The (111) surface plane of L12 SnPt$_3$ (6.9 Å film) was studied in HSE06, where its work function φ equals 5.12 eV.